First-principles data

C on Si's site with added F near the interface of nitrided SiO2 on the polar faces of 4H-SiC, 5.8 Å into the 4H-SiC from interface 1, the Si face, (0001), of 4H-SiC against nitrided SiO2
functional: HSE06
remark: one site in one model; this method missed its lab check
isotropic C-13 hyperfine coupling of the atom with the most spin at charge state 0: 95.9 MHz